Calculated properties

phonons alone in PBEsol, at 300 K gives Zr4CN3 [R-3m] an electron λ_mfp(300 K) of 7.0 nm.
phonons alone in PBEsol, at 300 K gives TiWB₂ [Amm2] an electron λ_mfp(300 K) of 18.0 nm.
phonons alone in PBEsol, at 300 K gives rock-salt TaC an electron λ_mfp(300 K) of 4.8 nm.
phonons alone in PBEsol, at 300 K predicts that Nb₅N₆ [P6₃/mcm] has an electron λ_mfp(300 K) of 1.9 nm.
the Boltzmann equation for a metal (on r²SCAN's electron-phonon coupling, with PBEsol's spin-orbit correction) gives ThNiSi₂ [Cmcm] an electron λ_mfp(300 K) of 8.7 nm, a phonon-limited electrical resistivity at 300 K of 25.52 uOhm cm, a r2SCAN resistivity of a square wire of width 8 nm at 300 K, including any spin-orbit correction of 32.3 uOhm cm, an electron Drude lifetime τD at T = 300 K from r2SCAN, with spin–orbit correction if any of 14.8 fs, a r2SCAN electrical resistivity anisotropy ratio (max/min, including any SOC correction) of 1.89 and a minimum over directions of the phonon-limited resistivity ρ at 300 K (r2SCAN, with SOC correction if any) of 18.63 uOhm cm.
phonons alone in PBEsol, at 300 K gives AlB₂ [P6/mmm] an electron λ_mfp(300 K) of 29.0 nm.
phonons alone in PBEsol, at 300 K predicts that Hf2Si [I4/mcm] has an electron λ_mfp(300 K) of 9.4 nm.
phonons alone in r²SCAN, at 300 K predicts that Y₂PS [R3̄m] has an electron λ_mfp(300 K) of 10.9 nm and a phonon-limited electrical resistivity at 300 K of 14.91 uOhm cm.
phonons alone in PBEsol, at 300 K gives Hf₃ZrN [Cm] an electron λ_mfp(300 K) of 5.3 nm.
phonons alone in r²SCAN, at 300 K gives Ti₃N [R3̄c] an electron λ_mfp(300 K) of 2.0 nm and a phonon-limited electrical resistivity at 300 K of 80.97 uOhm cm.
phonons alone in PBEsol, at 300 K predicts that SrGa₂ [P6/mmm] has an electron λ_mfp(300 K) of 6.8 nm.
phonons alone in PBEsol, at 300 K gives LiCuGe [P6̄m2] an electron λ_mfp(300 K) of 10.6 nm.
the Boltzmann equation for a metal (on r²SCAN's electron-phonon coupling, with PBEsol's spin-orbit correction) gives Sc₃P₂Te [P6₃/mmc] an electron λ_mfp(300 K) of 14.8 nm, a r2SCAN electron-phonon resistivity at 300 K, SOC-corrected where applicable of 18.65 uOhm cm, a r2SCAN resistivity of a square wire of width 8 nm at 300 K, including any spin-orbit correction of 26.5 uOhm cm, an electron Drude lifetime τD at T = 300 K from r2SCAN, with spin–orbit correction if any of 28.3 fs, a r2SCAN electrical resistivity anisotropy ratio (max/min, including any SOC correction) of 46.74 and a minimum over directions of the phonon-limited resistivity ρ at 300 K (r2SCAN, with SOC correction if any) of 12.56 uOhm cm.
phonons alone in PBEsol, at 300 K predicts that Sc₅GeS₅ [C2/m] has an electron λ_mfp(300 K) of 12.9 nm.
phonons alone in r²SCAN, at 300 K gives Nb₃Ni [Pm3̄n] an electron λ_mfp(300 K) of 1.9 nm and a phonon-limited electrical resistivity at 300 K of 98.24 uOhm cm.
phonons alone in PBEsol, at 300 K gives TiVP [Pnma] an electron λ_mfp(300 K) of 6.0 nm.